First-principles data

β-cesium trichlorochromate(II) was studied in DFT-PBEsol (remark: not the ground state), where its mean distance from Cr to its 4 nearest neighbours equals 2.415 Å.